Relaxed structures from a DFT study of Ge on Si's site near the interface of SiO2 on Si0.75Ge0.25(001) strained to Si

They can include metastable forms and reference structures, such as a clean host or a free molecule. Learned potentials proposed many of the starting structures, and made any amorphous part.

A periodic cell (Ge21H6O69Si112, charge +1, net moment 1 μB), relaxed in r2SCAN:
208
Lattice="10.8886 0 0 0 10.8886 0 0.5327 0.1803 30.2467" pbc="T T T"
O 2.827 8.2 0.148
O 8.338 2.708 0.244
Si 4.413 4.114 0.598
Si 1.667 7.104 0.569
Si 3.955 9.319 0.601
Si 1.28 1.278 0.677
Si 7.262 1.557 0.732
Si 7.454 7.37 0.74
Si 9.144 9.095 0.721
Si 9.447 3.785 0.824
Si 2.827 5.417 1.827
Si 2.836 0.043 1.94
Si 0.1 8.201 1.949
Si 5.59 8.202 1.931
Si 5.686 2.763 2.026
Si 8.319 5.523 1.96
Si 8.303 10.845 2.079
Si 0.066 2.616 2.158
Si 4.208 6.778 3.238
Si 4.221 1.403 3.297
Si 1.513 4.078 3.298
Si 1.48 9.557 3.309
Si 6.997 4.144 3.373
Si 9.706 6.805 3.357
Si 6.861 9.551 3.389
Si 9.625 1.283 3.489
Si 2.875 8.177 4.64
Si 2.883 2.759 4.693
Ge 0.147 5.412 4.746
Ge 5.538 5.447 4.728
Si 8.304 8.186 4.698
Si 8.316 2.755 4.763
Ge 0.135 10.82 4.818
Ge 5.513 10.913 4.771
Ge 1.525 1.394 6.127
Si 4.196 4.079 6.135
Ge 1.537 6.841 6.111
Ge 6.948 6.838 6.126
Si 4.161 9.505 6.121
Ge 6.935 1.409 6.156
Si 9.667 4.06 6.16
Si 9.618 9.482 6.166
Si 11.02 2.721 7.542
Si 5.553 2.758 7.538
Si 8.306 5.428 7.512
Si 2.874 5.451 7.521
Si 5.549 8.194 7.514
Si 11.005 8.158 7.522
Si 2.851 10.876 7.522
Si 8.301 10.886 7.529
Si 4.187 1.389 8.861
Si 9.641 1.369 8.902
Si 1.513 4.08 8.865
Si 6.949 4.083 8.89
Si 4.208 6.831 8.891
Si 9.641 6.801 8.867
Si 1.482 9.517 8.872
Si 6.924 9.536 8.873
Ge 10.998 5.406 10.249
Si 8.284 8.163 10.223
Si 8.3 2.74 10.286
Si 2.885 2.766 10.253
Ge 5.573 5.441 10.286
Si 2.852 8.194 10.261
Ge 5.538 10.91 10.25
Ge 10.997 10.856 10.289
Ge 1.53 1.402 11.642
Si 9.598 9.466 11.642
Ge 6.894 1.411 11.697
Si 4.216 4.085 11.698
Si 9.643 4.082 11.685
Ge 1.508 6.784 11.652
Ge 6.956 6.837 11.706
Si 4.178 9.561 11.65
Si 11.018 2.728 13.025
Si 10.948 8.088 13.001
Si 5.523 8.229 13.024
Si 8.227 10.812 12.987
Si 8.325 5.431 13.102
Si 2.898 5.451 13.081
Si 2.89 10.941 13.056
Si 5.547 2.794 13.153
Si 9.576 1.33 14.238
Si 1.428 9.509 14.202
Si 1.576 4.017 14.397
Si 4.202 6.911 14.439
Si 6.896 9.492 14.425
Si 4.214 1.399 14.526
Si 6.95 4.158 14.524
Si 9.621 6.818 14.508
Si 10.894 10.77 15.498
Si 8.32 2.638 15.722
Si 2.835 8.413 15.688
Ge 10.914 5.22 15.77
Si 8.248 8.188 15.849
Si 3.031 2.902 15.929
Ge 5.735 5.761 15.883
Ge 5.635 10.924 15.863
O 1.098 0.823 16.287
O 1.824 7.695 16.845
Si 10.041 3.457 17.049
Si 9.486 9.741 17.034
Si 4.245 4.486 17.094
Si 1.676 6.145 17.115
Si 4.053 9.726 17.124
Si 7.308 1.114 17.159
O 2.317 2.582 17.424
Si 0.837 1.896 17.472
Ge 6.955 7.12 17.571
O 8.428 10.895 17.593
O 2.994 5.457 17.684
H 3.15 10.675 17.831
O 10.284 9.002 18.218
O 5.01 3.849 18.364
H 9.709 3.946 18.394
O 6.771 1.883 18.489
Si 5.375 8.566 18.633
O 0.405 1.114 18.806
Si 6.324 3.298 19.138
O 7.56 4.338 19.053
O 9.603 6.313 19.178
Si 8.063 5.861 19.391
O 5.949 9.871 19.452
Ge 9.517 8.181 19.697
O 4.743 7.55 19.759
Si 11.014 1.254 20.4
O 9.417 1.191 20.734
O 5.883 3.086 20.659
O 0.728 2.688 20.799
O 11.002 8.302 20.77
O 7.732 6.079 20.976
Si 5.73 10.394 20.981
O 4.73 0.767 21.088
O 0.836 10.895 21.147
O 3.302 2.946 21.278
Si 4.606 7.667 21.383
Si 4.755 2.322 21.536
O 7.163 10.836 21.535
O 1.676 5.013 21.55
Si 1.816 3.396 21.755
O 3.072 7.325 21.752
O 5.052 9.169 21.804
Si 11.063 9.548 21.792
Si 8.662 0.358 21.917
O 5.537 6.614 22.166
O 9.53 9.925 22.22
Si 7.017 6.026 22.426
Si 2.352 6.105 22.53
O 6.986 4.504 22.982
O 5.223 2.505 23.075
O 1.46 2.903 23.249
O 0.971 9.201 23.154
O 8.591 1.254 23.252
O 3.484 5.268 23.335
O 1.338 6.662 23.65
O 7.718 6.947 23.562
Si 6.17 3.492 23.95
H 1.898 3.297 24.011
Si 0.699 8.027 24.227
O 10.025 7.756 24.421
Si 8.049 1.269 24.765
O 7.112 2.583 24.898
Si 3.875 5.16 24.886
Si 8.6 7.216 24.891
O 5.281 4.39 24.957
O 7.221 10.79 25.101
O 2.686 4.253 25.525
O 3.995 6.615 25.567
O 1.32 8.444 25.649
O 8.751 5.815 25.717
O 9.32 1.434 25.754
O 7.971 8.354 25.871
O 5.456 8.833 25.923
H 2.732 10.537 25.968
Si 6.906 9.552 26.109
O 0.76 2.682 26.388
Si 4.551 7.687 26.646
Si 2.127 9.401 26.671
Si 2.03 3.572 26.83
Si 10.155 2.24 26.869
O 9.368 3.62 27.217
Si 8.985 5.201 27.194
O 3.296 8.459 27.325
O 3.142 2.63 27.525
O 6.948 10.192 27.612
O 5.322 4.154 27.651
O 5.412 6.842 27.743
O 1.642 4.765 27.842
O 1.118 9.98 27.805
O 10.199 6.044 27.898
O 5.38 1.449 27.965
O 7.625 5.388 28.044
O 10.347 1.202 28.112
Si 4.58 2.828 28.222
Si 6.041 5.46 28.307
Si 6.177 0.233 28.685
Si 0.586 5.549 28.767
Si 11.015 10.776 28.796
O 9.905 9.743 29.393
O 1.39 6.759 29.485
O 5.138 10.191 29.518
H 7.702 7.318 29.553
O 7.246 0.933 29.675
O 4.404 3.129 29.815
H 2.326 2.379 29.907
O 10.912 4.502 29.857
O 5.78 5.375 29.92
O 0.917 0.337 30.137

A periodic cell (Ge21H6O69Si112, charge +2), relaxed in r2SCAN:
208
Lattice="10.8886 0 0 0 10.8886 0 0.5327 0.1803 30.2467" pbc="T T T"
O 8.343 2.705 0.248
O 2.827 8.2 0.15
Si 4.415 4.112 0.583
Si 1.667 7.103 0.556
Si 3.958 9.319 0.59
Si 1.28 1.271 0.662
Si 7.264 1.554 0.721
Si 7.452 7.363 0.727
Si 9.142 9.091 0.706
Si 9.454 3.784 0.814
Si 2.831 5.415 1.826
Si 2.838 0.043 1.936
Si 0.098 8.202 1.946
Si 5.593 8.198 1.926
Si 5.685 2.761 2.023
Si 8.319 5.521 1.957
Si 8.308 10.84 2.078
Si 0.077 2.615 2.152
Si 4.21 6.779 3.229
Si 4.222 1.4 3.29
Si 1.517 4.078 3.292
Si 1.482 9.556 3.299
Si 6.997 4.142 3.363
Si 9.706 6.804 3.35
Si 6.863 9.548 3.383
Si 9.63 1.285 3.476
Si 2.878 8.176 4.643
Si 2.886 2.757 4.695
Ge 0.151 5.412 4.745
Ge 5.542 5.449 4.728
Si 8.307 8.183 4.701
Si 8.318 2.753 4.764
Ge 0.138 10.818 4.817
Ge 5.517 10.912 4.769
Ge 1.526 1.391 6.123
Si 4.2 4.079 6.129
Ge 1.539 6.838 6.108
Ge 6.949 6.837 6.125
Si 4.165 9.506 6.118
Ge 6.937 1.406 6.152
Si 9.67 4.06 6.154
Si 9.622 9.482 6.162
Si 0.133 2.72 7.546
Si 5.557 2.758 7.54
Si 2.878 5.449 7.524
Si 8.31 5.426 7.517
Si 5.551 8.193 7.519
Si 11.011 8.157 7.527
Si 2.855 10.875 7.527
Si 8.304 10.884 7.534
Si 4.188 1.393 8.86
Si 9.641 1.37 8.902
Si 1.514 4.08 8.864
Si 6.95 4.084 8.89
Si 4.208 6.832 8.891
Si 9.642 6.803 8.868
Si 1.484 9.518 8.874
Si 6.925 9.537 8.874
Si 8.285 8.161 10.231
Si 8.301 2.74 10.293
Si 2.887 2.767 10.26
Ge 5.575 5.443 10.292
Ge 11.002 5.406 10.258
Si 2.853 8.194 10.269
Ge 5.542 10.912 10.255
Ge 10.998 10.858 10.296
Ge 1.528 1.405 11.645
Si 9.597 9.469 11.645
Ge 6.891 1.416 11.701
Si 4.215 4.089 11.702
Si 9.642 4.085 11.688
Ge 1.507 6.786 11.658
Ge 6.956 6.838 11.711
Si 4.178 9.566 11.652
Si 11.02 2.729 13.037
Si 10.947 8.09 13.008
Si 5.522 8.231 13.03
Si 8.226 10.814 12.993
Si 8.325 5.432 13.112
Si 2.899 5.454 13.092
Si 2.891 10.945 13.061
Si 5.547 2.799 13.16
Si 9.567 1.338 14.241
Si 1.427 9.514 14.203
Si 1.572 4.026 14.408
Si 4.201 6.918 14.444
Si 6.89 9.5 14.43
Si 4.21 1.407 14.53
Si 6.948 4.163 14.531
Si 9.62 6.822 14.516
Si 10.892 10.775 15.499
Si 8.32 2.642 15.733
Si 2.832 8.42 15.697
Ge 10.909 5.224 15.784
Si 8.24 8.191 15.85
Si 3.031 2.91 15.936
Ge 5.737 5.769 15.892
Ge 5.629 10.931 15.869
O 1.093 0.832 16.282
O 1.821 7.699 16.848
Si 9.476 9.748 17.036
Si 10.04 3.459 17.061
Si 4.244 4.494 17.108
Si 1.674 6.15 17.126
Si 4.047 9.735 17.131
Si 7.301 1.12 17.167
O 2.318 2.582 17.428
Si 0.838 1.897 17.479
Ge 6.956 7.131 17.586
O 8.42 10.897 17.596
O 2.993 5.464 17.693
H 3.144 10.684 17.836
O 10.284 9.008 18.212
O 5.01 3.855 18.372
H 9.704 3.943 18.407
O 6.767 1.888 18.494
Si 5.368 8.575 18.643
O 0.401 1.106 18.804
O 7.557 4.342 19.06
Si 6.321 3.3 19.15
O 9.606 6.308 19.172
Si 8.064 5.86 19.402
O 5.946 9.878 19.457
Ge 9.545 8.162 19.685
O 4.734 7.554 19.758
Si 11.012 1.252 20.401
O 9.415 1.189 20.731
O 5.88 3.086 20.667
O 0.729 2.686 20.79
O 11.008 8.295 20.763
O 7.745 6.093 20.983
Si 5.724 10.397 20.989
O 4.723 0.768 21.092
O 0.833 10.89 21.143
O 3.298 2.949 21.279
Si 4.6 7.666 21.385
Si 4.748 2.322 21.544
O 7.159 10.841 21.537
O 1.669 5.013 21.551
Si 1.811 3.395 21.754
O 3.067 7.324 21.752
O 5.049 9.167 21.805
Si 11.061 9.545 21.789
Si 8.66 0.354 21.915
O 5.536 6.608 22.153
O 9.52 9.909 22.195
Si 7.014 6.026 22.429
Si 2.351 6.101 22.532
O 6.987 4.502 22.975
O 5.22 2.503 23.081
O 1.45 2.897 23.244
O 0.964 9.195 23.151
O 8.605 1.241 23.255
O 3.487 5.263 23.33
O 7.705 6.949 23.567
O 1.344 6.659 23.657
Si 6.174 3.491 23.948
H 1.89 3.286 24.006
Si 0.695 8.022 24.228
O 10.021 7.745 24.412
Si 8.053 1.265 24.764
O 7.12 2.582 24.891
Si 3.879 5.157 24.881
Si 8.597 7.213 24.89
O 5.288 4.392 24.956
O 7.22 10.789 25.1
O 2.692 4.248 25.521
O 3.996 6.613 25.562
O 8.746 5.811 25.715
O 1.308 8.448 25.651
O 9.32 1.428 25.76
O 7.975 8.353 25.873
O 5.457 8.832 25.92
H 2.73 10.537 25.961
Si 6.908 9.549 26.103
O 0.76 2.681 26.385
Si 4.551 7.687 26.639
Si 2.127 9.401 26.665
Si 2.032 3.57 26.822
Si 10.157 2.239 26.867
O 9.369 3.618 27.221
Si 8.983 5.198 27.189
O 3.296 8.458 27.319
O 3.14 2.626 27.524
O 5.322 4.154 27.649
O 6.952 10.186 27.61
O 5.411 6.844 27.741
O 1.646 4.762 27.838
O 1.127 9.981 27.809
O 10.197 6.043 27.895
O 5.384 1.45 27.961
O 7.626 5.386 28.047
O 10.352 1.206 28.117
Si 4.58 2.826 28.214
Si 6.042 5.461 28.298
Si 6.18 0.231 28.673
Si 0.588 5.549 28.754
Si 11.017 10.775 28.789
O 9.902 9.74 29.384
O 1.391 6.759 29.478
H 7.698 7.311 29.542
O 5.14 10.193 29.514
O 7.247 0.928 29.673
O 4.403 3.125 29.811
H 2.326 2.364 29.886
O 10.919 4.506 29.855
O 5.78 5.377 29.916
O 0.906 0.327 30.146

A periodic cell (Ge21H6O69Si112), relaxed in HSE06:
208
Lattice="10.8886 0 0 0 10.8886 0 0.5327 0.1803 30.2467" pbc="T T T"
O 2.829 8.189 0.18
O 8.333 2.709 0.277
Si 4.413 4.121 0.643
Si 1.671 7.095 0.612
Si 3.947 9.313 0.649
Si 1.288 1.275 0.724
Si 7.256 1.563 0.776
Si 7.467 7.376 0.786
Si 9.156 9.104 0.764
Si 9.447 3.779 0.859
Si 2.831 5.419 1.862
Si 2.826 0.028 1.982
Si 8.328 5.521 1.989
Si 0.105 8.196 1.977
Si 5.593 8.202 1.958
Si 5.684 2.766 2.057
Si 8.3 10.848 2.105
Si 0.062 2.609 2.188
Si 4.216 1.401 3.327
Si 1.516 4.071 3.325
Si 4.216 6.777 3.27
Si 7.002 4.145 3.403
Si 9.708 6.804 3.385
Si 1.477 9.544 3.353
Si 6.863 9.55 3.415
Si 9.623 1.278 3.523
Si 2.885 2.758 4.713
Ge 5.541 5.443 4.749
Si 2.881 8.17 4.658
Si 8.306 8.187 4.713
Si 8.319 2.754 4.779
Ge 0.151 5.409 4.764
Ge 0.131 10.817 4.843
Ge 5.513 10.911 4.789
Ge 1.546 6.832 6.132
Ge 6.954 6.838 6.146
Si 4.161 9.498 6.14
Ge 1.527 1.393 6.15
Ge 6.938 1.409 6.174
Si 4.198 4.075 6.158
Si 9.669 4.056 6.177
Si 9.616 9.475 6.192
Si 5.555 2.756 7.547
Si 2.878 5.443 7.539
Si 8.312 5.425 7.518
Si 5.55 8.193 7.524
Si 11.012 8.152 7.527
Si 2.852 10.87 7.529
Si 8.298 10.884 7.541
Si 11.02 2.723 7.554
Si 4.192 1.378 8.863
Si 9.641 1.368 8.909
Si 1.52 4.066 8.885
Si 6.957 4.08 8.893
Si 4.211 6.829 8.903
Si 9.66 6.789 8.871
Si 1.484 9.512 8.882
Si 6.923 9.533 8.886
Si 8.304 8.161 10.202
Si 2.888 2.736 10.256
Si 8.304 2.742 10.284
Ge 5.579 5.436 10.281
Ge 11.012 5.403 10.261
Si 2.855 8.197 10.266
Ge 5.532 10.908 10.261
Ge 10.998 10.857 10.286
Si 9.6 9.466 11.633
Ge 1.536 1.372 11.665
Ge 6.897 1.411 11.699
Si 4.221 4.062 11.679
Si 9.661 4.063 11.689
Ge 1.519 6.79 11.668
Ge 6.988 6.832 11.679
Si 4.17 9.563 11.669
Si 11.041 2.721 13.031
Si 10.937 8.103 12.999
Si 5.567 8.234 12.976
Si 8.232 10.812 12.977
Si 5.535 2.78 13.147
Si 2.918 5.425 13.055
Si 8.344 5.432 13.076
Si 2.858 10.899 13.112
Si 9.616 1.286 14.231
Si 4.285 6.878 14.344
Si 1.422 9.434 14.3
Si 1.551 4.059 14.392
Si 6.884 9.517 14.417
Si 4.176 1.41 14.533
Si 6.983 4.136 14.472
Si 9.646 6.798 14.488
Si 10.895 10.75 15.573
Si 8.371 2.65 15.662
Si 2.824 8.152 15.657
Ge 11.086 5.41 15.808
Ge 5.785 5.735 15.822
Si 8.265 8.204 15.802
Si 3.013 2.958 15.913
Ge 5.567 10.907 15.875
O 1.062 0.861 16.324
Si 10.067 3.603 16.953
Si 4.215 4.578 17.037
Si 7.274 1.175 17.106
Si 1.844 6.573 17.079
Si 3.961 9.593 17.073
Si 9.396 9.771 17.07
Si 0.807 2.004 17.441
O 2.311 2.624 17.413
Ge 6.937 7.166 17.506
O 3.043 5.589 17.588
O 8.346 10.926 17.588
H 3.024 10.515 17.769
O 5 3.961 18.318
H 9.605 3.962 18.303
O 6.776 2.005 18.418
O 1.24 7.262 18.421
O 9.95 9.072 18.445
Si 5.336 8.564 18.611
O 11.216 1.252 18.789
Si 6.286 3.387 19.092
O 7.513 4.449 19.148
O 9.592 6.287 19.185
Ge 10.651 7.673 19.203
Si 7.994 5.987 19.386
O 5.909 9.869 19.445
O 4.77 7.539 19.768
Si 10.919 1.28 20.37
O 5.804 3.1 20.588
O 9.329 1.216 20.727
O 11.114 8.153 20.798
O 0.647 2.656 20.912
Si 5.632 10.424 20.946
O 4.625 0.791 21.026
O 7.743 6.309 20.97
O 0.703 10.831 21.005
O 3.232 2.979 21.264
Si 4.581 7.683 21.374
Si 4.688 2.346 21.469
O 7.038 10.916 21.54
O 1.591 5.007 21.641
O 3.057 7.293 21.726
Si 10.946 9.503 21.674
Si 8.585 0.286 21.836
Si 1.763 3.387 21.809
O 4.952 9.209 21.781
O 9.356 9.754 21.869
O 5.537 6.692 22.206
Si 7.024 6.111 22.415
Si 2.325 6.12 22.557
O 6.973 4.556 22.877
O 5.201 2.535 22.993
O 0.766 9.269 23.097
O 8.705 0.989 23.276
O 1.489 2.873 23.311
O 3.451 5.292 23.369
O 1.33 6.763 23.642
O 7.732 6.956 23.6
Si 6.185 3.506 23.836
H 1.937 3.282 24.056
Si 0.659 8.111 24.215
O 10.018 7.775 24.512
Si 8.075 1.223 24.734
O 7.181 2.569 24.69
O 5.312 4.363 24.895
Si 3.903 5.137 24.898
Si 8.586 7.231 24.946
O 7.185 10.813 25.162
O 2.726 4.227 25.552
O 4.044 6.58 25.59
O 1.36 8.612 25.559
O 9.313 1.461 25.744
O 8.738 5.834 25.765
O 7.941 8.375 25.901
O 5.434 8.837 25.967
H 2.826 10.605 26.1
Si 6.876 9.568 26.161
O 0.759 2.69 26.405
Si 4.544 7.671 26.675
Si 2.148 9.447 26.693
Si 10.151 2.242 26.873
Si 2.031 3.575 26.856
O 9.362 3.622 27.22
Si 8.979 5.2 27.234
O 3.257 8.416 27.313
O 3.129 2.638 27.572
O 5.309 4.16 27.666
O 6.916 10.197 27.659
O 1.623 4.78 27.838
O 5.406 6.842 27.778
O 1.101 9.975 27.808
O 10.19 6.034 27.942
O 5.366 1.459 28.003
O 10.335 1.184 28.093
O 7.612 5.377 28.068
Si 4.572 2.839 28.262
Si 6.031 5.456 28.343
Si 6.156 0.245 28.739
Si 0.583 5.537 28.806
Si 11.015 10.78 28.812
O 9.919 9.753 29.431
O 1.394 6.732 29.529
H 7.723 7.317 29.6
O 5.117 10.206 29.565
O 7.228 0.946 29.714
O 4.404 3.15 29.843
O 10.913 4.475 29.875
O 5.776 5.373 29.947
H 2.378 2.388 29.992
O 0.938 0.373 30.116

A periodic cell (Ge21H6O69Si112, charge -1, net moment 1 μB), relaxed in HSE06:
208
Lattice="10.8886 0 0 0 10.8886 0 0.5327 0.1803 30.2467" pbc="T T T"
O 2.837 8.201 0.168
O 8.341 2.719 0.271
Si 1.682 7.109 0.625
Si 1.304 1.29 0.739
Si 4.425 4.131 0.657
Si 3.953 9.32 0.66
Si 7.268 1.575 0.789
Si 7.481 7.389 0.804
Si 9.167 9.113 0.776
Si 9.452 3.784 0.873
Si 2.84 5.428 1.869
Si 2.836 0.034 1.992
Si 8.339 5.528 2
Si 0.113 8.206 1.987
Si 5.599 8.212 1.966
Si 5.695 2.777 2.069
Si 8.308 10.855 2.114
Si 0.066 2.614 2.197
Si 4.224 1.412 3.333
Si 1.527 4.074 3.327
Si 4.222 6.79 3.278
Si 7.015 4.154 3.415
Si 9.717 6.815 3.394
Si 1.488 9.551 3.363
Si 6.873 9.555 3.423
Si 9.625 1.287 3.535
Si 2.893 2.766 4.711
Si 2.888 8.175 4.66
Si 8.315 8.194 4.708
Si 8.323 2.763 4.783
Ge 0.155 5.407 4.766
Ge 5.545 5.45 4.754
Ge 0.134 10.821 4.85
Ge 5.516 10.913 4.792
Ge 1.554 6.836 6.135
Si 4.164 9.499 6.145
Ge 1.537 1.402 6.155
Ge 6.943 1.415 6.179
Si 4.201 4.078 6.162
Si 9.672 4.057 6.185
Ge 6.965 6.849 6.152
Si 9.617 9.475 6.195
Si 5.552 2.758 7.545
Si 2.881 5.438 7.538
Si 8.316 5.422 7.516
Si 5.548 8.195 7.523
Si 11.009 8.151 7.522
Si 2.856 10.866 7.527
Si 8.301 10.88 7.538
Si 11.018 2.724 7.553
Si 4.19 1.38 8.86
Si 9.638 1.371 8.902
Si 1.524 4.063 8.882
Si 6.961 4.076 8.887
Si 4.208 6.832 8.898
Si 9.657 6.791 8.868
Si 1.488 9.506 8.874
Si 6.926 9.53 8.883
Si 8.302 8.158 10.195
Si 2.885 2.732 10.25
Si 8.303 2.74 10.274
Ge 5.573 5.428 10.27
Ge 11.007 5.397 10.252
Si 2.853 8.194 10.256
Ge 10.991 10.848 10.274
Ge 5.527 10.902 10.254
Si 9.594 9.459 11.629
Ge 1.53 1.366 11.656
Ge 6.897 1.409 11.693
Si 4.217 4.055 11.673
Si 9.656 4.057 11.682
Ge 1.518 6.787 11.661
Ge 6.983 6.828 11.67
Si 4.163 9.559 11.663
Si 11.031 2.715 13.02
Si 2.914 5.414 13.045
Si 10.93 8.097 12.989
Si 5.557 8.227 12.966
Si 8.229 10.803 12.968
Si 5.526 2.773 13.137
Si 8.337 5.424 13.065
Si 2.851 10.89 13.101
Si 9.61 1.278 14.222
Si 4.276 6.871 14.334
Si 1.415 9.426 14.29
Si 1.545 4.05 14.381
Si 6.876 9.51 14.406
Si 4.167 1.405 14.521
Si 6.977 4.128 14.46
Si 9.637 6.793 14.475
Si 2.816 8.144 15.649
Si 10.886 10.74 15.563
Si 8.363 2.641 15.651
Ge 11.078 5.403 15.795
Ge 5.775 5.726 15.811
Si 8.257 8.198 15.79
Si 3.005 2.951 15.901
Ge 5.558 10.901 15.863
O 1.052 0.842 16.331
Si 10.058 3.597 16.94
Si 4.206 4.571 17.026
Si 7.265 1.169 17.095
Si 1.836 6.563 17.068
Si 3.953 9.587 17.066
Si 9.385 9.764 17.057
Si 0.799 2 17.43
O 2.303 2.617 17.406
Ge 6.927 7.16 17.495
O 3.034 5.58 17.585
O 8.337 10.919 17.586
H 3.019 10.503 17.774
O 4.99 3.956 18.315
H 9.6 3.953 18.294
O 6.771 2 18.412
O 1.233 7.25 18.418
O 9.942 9.07 18.44
Si 5.329 8.557 18.601
O 11.213 1.264 18.791
Si 6.278 3.382 19.082
O 7.504 4.445 19.155
O 9.584 6.281 19.186
Ge 10.642 7.667 19.188
Si 7.982 5.987 19.378
O 5.903 9.858 19.448
O 4.76 7.536 19.765
Si 10.913 1.276 20.368
O 5.797 3.091 20.581
O 9.324 1.208 20.726
O 11.101 8.146 20.789
O 0.64 2.644 20.935
Si 5.629 10.413 20.945
O 4.623 0.782 21.034
O 7.739 6.312 20.968
O 0.697 10.823 20.996
O 3.228 2.969 21.274
Si 4.574 7.677 21.368
Si 4.688 2.339 21.468
O 7.034 10.905 21.545
O 1.587 4.998 21.648
O 3.051 7.287 21.726
Si 10.943 9.495 21.665
Si 8.581 0.281 21.837
Si 1.76 3.379 21.821
O 4.947 9.201 21.784
O 9.355 9.751 21.878
O 5.529 6.684 22.202
Si 7.02 6.111 22.41
Si 2.321 6.114 22.559
O 6.975 4.555 22.872
O 5.206 2.531 22.991
O 0.777 9.262 23.084
O 8.701 0.992 23.273
O 1.493 2.875 23.327
O 3.448 5.289 23.371
O 1.325 6.757 23.644
O 7.718 6.956 23.603
Si 6.187 3.506 23.833
H 1.937 3.289 24.071
Si 0.655 8.11 24.207
O 10.008 7.785 24.486
Si 8.083 1.23 24.736
O 7.185 2.574 24.689
O 5.314 4.364 24.889
Si 3.907 5.142 24.9
Si 8.584 7.236 24.942
O 7.195 10.821 25.169
O 2.731 4.24 25.563
O 4.06 6.591 25.577
O 1.347 8.611 25.555
O 9.328 1.476 25.733
O 8.751 5.844 25.762
O 7.945 8.383 25.899
O 5.44 8.848 25.973
H 2.824 10.597 26.079
Si 6.883 9.578 26.171
O 0.769 2.703 26.411
Si 4.55 7.677 26.674
Si 2.143 9.447 26.686
Si 10.16 2.253 26.875
Si 2.039 3.587 26.871
O 9.367 3.631 27.212
Si 8.989 5.212 27.236
O 3.253 8.415 27.299
O 3.141 2.648 27.577
O 5.32 4.166 27.664
O 6.925 10.207 27.666
O 1.63 4.79 27.849
O 5.408 6.845 27.773
O 1.101 9.986 27.795
O 10.203 6.043 27.938
O 5.375 1.465 28.002
O 10.338 1.191 28.087
O 7.618 5.391 28.058
Si 4.585 2.846 28.27
Si 6.039 5.463 28.347
Si 6.164 0.254 28.752
Si 0.589 5.549 28.821
Si 11.027 10.793 28.816
O 9.937 9.768 29.438
O 1.401 6.744 29.536
H 7.732 7.325 29.617
O 5.123 10.214 29.568
O 7.235 0.963 29.718
O 4.423 3.16 29.846
O 10.91 4.485 29.878
O 5.787 5.38 29.947
H 2.394 2.418 30.02
O 0.971 0.398 30.096
